| Formula | Symmetry | Case | Functional | Remark | Result |
|---|---|---|---|---|---|
| monoclinic ZrO2 | P21/c | W on Zr's site, net spin 1 μB at charge +1 and 2 μB at charge 0 | HISS | - | generalized coordinate change ΔQ, charge states +1/0 1.58 amu^½ Å; largest shift in atomic position between the relaxed +1 and 0 charge states 0.11 Å |
| 4H-silicon carbide | - | C vacancy defect (v_C), C(k) site, total magnetization 1 μ_B (q = -1) and 0 μ_B (q = -2) | HISS | one charge is never the lowest (negative U); this level is far from its measurements | generalized coordinate change ΔQ, charge states -1/-2 2.87 amu^½ Å; largest shift in atomic position between the relaxed -1 and -2 charge states 0.42 Å |
| β-gallium oxide | - | Hg dopant on a Ga site (Hg_Ga), Ga site in a shell of 6 O, mean radius 2.00 Å, charge states +1 and 0 with net moments of 2 μB and 1 μB respectively | DD-r²SCAN | - | generalized coordinate change ΔQ, charge states +1/0 2.06 amu^½ Å; largest shift in atomic position between the relaxed +1 and 0 charge states 0.19 Å |
| monoclinic hafnium oxide | P21/c | Sr dopant on a Hf site (Sr_Hf), overall spin moment 1 μB when the defect charge is -1, 0 μB when it is -2 | r2SCAN | one charge is never the lowest (negative U) | generalized coordinate change ΔQ, charge states -1/-2 3.45 amu^½ Å; largest shift in atomic position between the relaxed -1 and -2 charge states 0.24 Å |
| sapphire (alumina) | - | Rh interstitial (Rh_i), overall spin moment 2 μB when the defect charge is +1, 1 μB when it is 0 | HSE06 | - | generalized coordinate change ΔQ, charge states +1/0 5.64 amu^½ Å; largest shift in atomic position between the relaxed +1 and 0 charge states 0.47 Å |
| GaN (gallium nitride) | - | Pt dopant on a Ga site (Pt_Ga), overall spin moment 2 μB when the defect charge is +1, 3 μB when it is 0 | DD-r²SCAN | - | generalized coordinate change ΔQ, charge states +1/0 1.83 amu^½ Å; largest shift in atomic position between the relaxed +1 and 0 charge states 0.17 Å |
| Ge (germanium) | - | substitutional Os dopant (Os_Ge), overall spin moment 0 μB when the defect charge is 0, 1 μB when it is -1 | DD-r²SCAN | one charge would lose its carrier to a band | generalized coordinate change ΔQ, charge states 0/-1 2.24 amu^½ Å; largest shift in atomic position between the relaxed 0 and -1 charge states 0.09 Å |
| beta-Si3N4 | P63/m | Sb on Si's site, net spin 0 μB at charge +1 and 1 μB at charge 0 | DD-r²SCAN | one charge is never the lowest (negative U) | generalized coordinate change ΔQ, charge states +1/0 2.48 amu^½ Å; largest shift in atomic position between the relaxed +1 and 0 charge states 0.23 Å |